DFT results

Al1 Sb1 Ti4 (110) surface [C2/m], d_slab = 3.4 Å by PBEsol -> N(E) within ~0.2 eV of EF 1.470 states/eV per atom
Hf1 Pt4 Sb4 Zr2 [Fmm2] by r²SCAN -> theoretical max. energy gap near EF 1.057 eV, theoretical HOMO-LUMO gap 1.057 eV
In1 La1 Y2 [I-4m2] by rMS-RPBEl (remark: doubtful: it includes the strain energy of another functional's geometry) -> ΔHf -0.28 eV/atom
As1 C2 Ga1 Mn4 (11-20) surface [P-6m2], d_slab = 4.4 Å by HSE06 (remark: doubtful) -> E_vac − EF 4.46 eV
NbW5Mo4 [P4/mmm], (110) surface, 4.5 Å film by HISS -> theoretical energy band gap 0.00 eV
CaPtGeSi2 [I4mm], (100) surface, 12.8 Å film by HSE06 -> E_vac − EF 4.16 eV
Ge3 Hf5 [P6_3/mcm], indium-for-germanium substitution (InGe), sublattice concentration 1/12 by PBEsol -> N(E) within ~0.4 eV of EF 0.499 states/eV per atom
A15 Nb3Te, selenium-for-tellurium substitution (SeTe), 25% Se-doped by LDA -> N(E) within ~0.4 eV of EF 0.542 states/eV per atom